DFT results

Crystal, Space group, System, Method, Remark, Result
TiSi2C3, R3m, -, HSE06 hybrid DFT, -, formation energy -0.2 eV atom⁻¹
MgZrN2, I4_1/amd, -, r2SCAN meta-GGA, -, calculated E_gap 1.0 eV
LiScAl2, Fm-3m, (311) slab, r²SCAN+rVV10, -, work function 3.6 eV
Mg3GeTe, P3m1, -, HSE06 hybrid DFT, -, calculated Eg (direct) 1.51 eV
CaPbFeNbO6, R3, -, r²SCAN+U, with spin-orbit coupling, energy above the convex hull of competing phases 41 meV per atom
KNaPbCd3O6, P3_112, -, r2SCAN meta-GGA, -, mass per unit volume 7.08 g/cm^3; energy above the convex hull of competing phases 35 meV per atom; energy of cohesion 3.41 eV atom⁻¹
SbAsTe2Se, P3m1, -, HSE06 with spin-orbit coupling, -, difference between the direct and fundamental band gaps (HSE06+SOC) 0.00 eV; Eg(HSE06) − Eg(HSE06+SOC) 0.32 eV
LaZn2Si2, I4/mmm, -, r²SCAN with the coupling to phonons, -, electronic heat capacity coefficient γel (r2SCAN functional) 6.12 mJ/(mol K²)
MnZr(BO3)2, R-3, temperature: 300, Boltzmann equation in r²SCAN+U, without scattering by spins, "r2SCAN+U BTE lattice thermal conductivity κ_lat at room temperature, averaged over x, y and z 6.73 W/mK; smallest principal value of the r2SCAN+U lattice thermal conductivity tensor at room temperature 5.60 W/mK; ratio of maximum to minimum directional lattice thermal conductivity at room temperature from the Boltzmann transport equation with r2SCAN+U 1.32"
CsBaSb, P63/mmc, (10-12) surface, r2SCAN meta-GGA, -, surface energy γ 0.3 J/m^2
CdGa4ON4, R3m, -, DD-r²SCANH with spin-orbit coupling, -, calculated E_gap 1.9 eV
Ba7Bi8O24, Pm-3m, -, r2SCAN meta-GGA, -, width of the transparency window above the lowest plasmon 0.57 eV; width of the photon-energy range with indefinite permittivity 0.00 eV; chroma 21; L* 31; a* (redness/greenness) -10; colour coordinate b* -19
BeAl4Te7, P21, -, HSEsol, -, formation energy -0.5 eV atom⁻¹
TlIn7S8, R3m, -, r²SCAN+rVV10, -, atomic volume 26 A^3/atom
Bi2CdMnO6, R3, -, r²SCAN+U, -, calculated E_gap 1.2 eV
ZrAu3, Pmmn, -, r²SCAN+rVV10, -, shear elastic modulus 52 GPa; Young's modulus 142 GPa
MoAlB4, P6/mmm, -, r2SCAN meta-GGA, -, magnetic moment per atom 0.0 μB per atom
ZrTi3N4, Cmmm, -, r2SCAN meta-GGA, -, magnetic moment per atom 0.0 μB per atom
Ba2Os3Si5, Ibam, -, "r²SCAN, with independent particles", -, "k (film, λ = 193 nm) 1.87; film RI at 193 nm 2.13; thickness needed to block 193 nm light to OD 3 56 nm"
Ba4Bi2Te, I-42d, "temperature: 900, bands: hse06, carriers: electrons, doping: 19", "strained cells' levels (r²SCAN, without spin-orbit coupling)", -, electron DP constant 2.6 eV
TiCoPo, F-43m, -, r2SCAN meta-GGA, -, formation energy 0.0 eV atom⁻¹
Li3UN3, Pm-3m, -, r2SCAN meta-GGA, -, atomic volume 12 A^3/atom
HfZn2As2I2, P-3m1, -, r2SCAN meta-GGA, -, shear elastic modulus 12 GPa; Young's modulus 30 GPa
NaSrI2Br, Pnma, (121) surface, r2SCAN meta-GGA, -, IP 6.5 eV